Calculated properties

1. monoclinic RbCN (space group Cc): PET-OMat-S (machine-learned potential) bulk modulus B_0 16 GPa